CrRuFe2 (P4/mmm), +2.4% uniaxial strain along [110] by SevenNet-l3i5 (machine-learned potential) → E_strained − E_unstrained 4.901 meV atom⁻¹, stress along the uniaxial loading direction (positive for tension) 5.101 GPa
Ag2CuF4 (Cmce), -0.5% biaxial strain in the (001) plane by SevenNet-0 (machine-learned potential) (remark: doubtful: it relaxed to a cell whose proportions differ from the given one's by over 8%) → E_strained − E_unstrained 0.077 meV atom⁻¹, average of the two in-plane principal stresses (tension taken as positive) -0.153 GPa
Cd2ZnWO6 (P21/c), +4.5% shear strain between [001] and [010] by PET-MAD-S 1.6 (machine-learned potential) → E_strained − E_unstrained 4.371 meV atom⁻¹, shear stress σs 2.729 GPa
Ir7RhNi2 (P3m1), +1.5% uniaxial strain along [0001] by MACE-MPA-0 (machine-learned potential) → E_strained − E_unstrained 3.192 meV atom⁻¹, stress along the uniaxial loading direction (positive for tension) 4.921 GPa
InGa5P2As4 (Pm), +2.4% biaxial strain in the (001) plane, other dimensions held by DFT (PBEsol) → E_strained − E_unstrained 13.43 meV atom⁻¹, average of the two in-plane principal stresses (tension taken as positive) 3.733 GPa
Mg3WN4 (C2/m), +0.5% biaxial strain in the (001) plane by MACE-MPA-0 (machine-learned potential) → E_strained − E_unstrained 0.230 meV atom⁻¹, average of the two in-plane principal stresses (tension taken as positive) 0.572 GPa
α-SnO, +2.4% uniaxial strain along [110] by rVV10 → E_strained − E_unstrained 4.870 meV atom⁻¹, stress along the uniaxial loading direction (positive for tension) 3.459 GPa
rhombohedral BaBiO3, -1% uniaxial strain along [0001] by SCAN+rVV10 → E_strained − E_unstrained 0.736 meV atom⁻¹, stress along the uniaxial loading direction (positive for tension) -1.327 GPa
Ag5FCl4 (I4/mmm), +2.4% biaxial strain in the (001) plane, other dimensions held by PET-OMAD-S (machine-learned potential) → E_strained − E_unstrained 6.563 meV atom⁻¹, average of the two in-plane principal stresses (tension taken as positive) 1.980 GPa
Ti2Fe2Rh2GaAl (P-4m2), +4.5% shear strain between [100] and [001] by PET-OMat-S+D3(BJ) (machine-learned potential) → E_strained − E_unstrained 9.655 meV atom⁻¹, shear stress σs 5.353 GPa
Pb7SnSe8 (Fm-3m), +1% biaxial strain in the (001) plane by r2SCAN meta-GGA → E_strained − E_unstrained 2.352 meV atom⁻¹, average of the two in-plane principal stresses (tension taken as positive) 1.307 GPa
LiNbO3-type TiMnO3, -1.6% biaxial strain in the (0001) plane by MACE-MPA-0 (machine-learned potential) → E_strained − E_unstrained 6.073 meV atom⁻¹, average of the two in-plane principal stresses (tension taken as positive) -5.351 GPa
Hf3Ge2 (P4/mbm), +4.5% shear strain between [001] and [110] by PET-OMAD-S (machine-learned potential) → E_strained − E_unstrained 10.66 meV atom⁻¹, shear stress σs 4.175 GPa
Zr2PtNiSi4 (Pm), -1.5% biaxial strain in the (100) plane by PET-OMat-S (machine-learned potential) → E_strained − E_unstrained 3.726 meV atom⁻¹, average of the two in-plane principal stresses (tension taken as positive) -2.461 GPa
Al2PAs (R3m), -0.8% biaxial strain in the (10-10) plane by PET-OMAD-S (machine-learned potential) → E_strained − E_unstrained 1.339 meV atom⁻¹, average of the two in-plane principal stresses (tension taken as positive) -1.206 GPa
Ta2Ni3 (P4/nmm), +1% biaxial strain in the (001) plane, other dimensions held by SevenNet-l3i5 (machine-learned potential) → E_strained − E_unstrained 3.622 meV atom⁻¹, average of the two in-plane principal stresses (tension taken as positive) 4.167 GPa
Zr2TiV6Mn3 (Immm), +0.5% uniaxial strain along [001] by MACE-MPA-0 (machine-learned potential) → E_strained − E_unstrained 0.228 meV atom⁻¹, stress along the uniaxial loading direction (positive for tension) 1.008 GPa
Ti2Sn (P63/mmc), +3.6% shear strain between [1-100] and [0001] by r2SCAN meta-GGA → E_strained − E_unstrained 4.210 meV atom⁻¹, shear stress σs 2.045 GPa
Li2HgGeS2Se2 (Fmm2), -2% biaxial strain in the (001) plane by DFT (PBEsol) → E_strained − E_unstrained 3.412 meV atom⁻¹, average of the two in-plane principal stresses (tension taken as positive) -1.250 GPa
Sn4GeTe5 (I4), +2% biaxial strain in the (001) plane by DFT (PBEsol) → E_strained − E_unstrained 9.315 meV atom⁻¹, average of the two in-plane principal stresses (tension taken as positive) 2.478 GPa
CsTcF6 (R-3m), +3% biaxial strain in the (0001) plane, other dimensions held by DFT (PBEsol) → E_strained − E_unstrained 0.888 meV atom⁻¹, average of the two in-plane principal stresses (tension taken as positive) 0.666 GPa
LaTiNO2 (I212121), +2% biaxial strain in the (001) plane by DFT (PBEsol) → E_strained − E_unstrained 11.32 meV atom⁻¹, average of the two in-plane principal stresses (tension taken as positive) 7.519 GPa
Cr6Al2GaB6 (C2/m), +2% biaxial strain in the (100) plane by PET-MAD-S 1.6 (machine-learned potential) → E_strained − E_unstrained 10.78 meV atom⁻¹, average of the two in-plane principal stresses (tension taken as positive) 8.919 GPa
Ba2Cu4Sn3Bi (P-4m2), +2% biaxial strain in the (100) plane by PET-MAD-S 1.6 (machine-learned potential) → E_strained − E_unstrained 5.494 meV atom⁻¹, average of the two in-plane principal stresses (tension taken as positive) 1.790 GPa